Simulation summary

* Mg<sub>2</sub>CoGa in P6<sub>3</sub>/mmc: r2SCAN Co quadrupolar coupling constant C<sub>Q</sub> (absolute value) 39.6 MHz, highest pure quadrupole resonance frequency of cobalt 8.23 MHz, EFG V<sub>zz</sub> (Ga) 12.3 ×10²¹ V/m², asymmetry parameter of the electric field gradient at Ga 0.11, Ga quadrupolar coupling constant C<sub>Q</sub> (absolute value) 51.0 MHz, highest pure quadrupole resonance frequency of gallium 25.6 MHz
* V<sub>3</sub>AlC in Pnma: r2SCAN ΔH<sub>f</sub> -0.39 eV/atom
* BaSr2Al9 in R-3m: r2SCAN (remark: metallic, and in good metals electrons carry most of the heat) Pugh ratio (K/G) 1.54, speed of sound (longitudinal) 5.49 km/s, shear-wave speed c<sub>s</sub> 3.24 km/s, Debye sound velocity v<sub>D</sub> 3.59 km/s, Debye temp. 378 K, lower limit of lattice thermal conductivity 0.83 W/m·K
* MoCrAl in I4mm: r2SCAN net magnetization 0.00 Bohr magnetons per atom
* SrSc(BO<sub>3</sub>)<sub>2</sub> in R-3: r2SCAN average Bader charge of Sr 1.70 e, average Bader charge of Sc 2.18 e, average Bader charge of B 2.42 e, average Bader charge of O -1.45 e
* Ti<sub>2</sub>PdPt<sub>9</sub> in P4/mmm: r2SCAN Fermi-level DOS projected onto Ti 3d orbitals (per eV per Ti atom) 0.35, Fermi-level DOS projected onto Pd 4d orbitals (per eV per Pd atom) 0.79, Fermi-level DOS projected onto Pt 5d orbitals (per eV per Pt atom) 0.77
* Dy<sub>2</sub>NiAs<sub>2</sub> in P6<sub>3</sub>/mmc: r2SCAN (remark: metallic, and in good metals electrons carry most of the heat) Pugh ratio (K/G) 1.88, speed of sound (longitudinal) 4.53 km/s, shear-wave speed c<sub>s</sub> 2.53 km/s, Debye sound velocity v<sub>D</sub> 2.81 km/s, Debye temp. 306 K, lower limit of lattice thermal conductivity 0.71 W/m·K
* BaPdAg<sub>2</sub>Ga<sub>4</sub> in R-3m: r2SCAN ΔH<sub>f</sub> -0.30 eV/atom